r2SCAN+U+rVV10 run on Rb2MoSCl4 (C2/m, monoclinic) (remark: the magnetic order is undecided) finished: net moment = 0.0 μB per atom
r²SCAN run on Ti4Co3Ni9 (P63/mmc) finished: net moment = 0.2 μB per atom